First-principles data

| Formula | Space group | Theory | Remark | E_mix (ref. Cd3Zn3S4Se2 and Cd3Mg3S4Se2, both P3m1) [meV atom⁻¹] |
|---|---|---|---|---|
| Cd3Mg2S4Se2Zn | P3m1 | HSE06 | doubtful: it includes the strain energy of another functional's geometry | -2.796 |